Calculated properties

LuZrRu2 (Fm-3m) | rSCAN (remark: doubtful: it includes the strain energy of another functional's geometry) | mixing energy relative to LuRu and ZrRu in the Pm-3m structure -40.09 meV atom⁻¹